According to DFT (PBEsol), N_Ge in Ge (q = -1) (remark: from a small supercell, whose images affect the defect strongly) has a separation between the nitrogen atom and each of its 4 nearest germanium atoms of 2.13 Å.